Computed values

compound	case	theory	lowest Sb–F WBI	greatest Wiberg index W(Sb–F)	WBI for the Sb–O$_{water}$ bond
neutral complex [SbF$_5$(H$_2$O)] in water	octahedral, singlet	ωB97M-V/SMD//B3LYP-D4 with no outer waters	0.55	0.56	0.40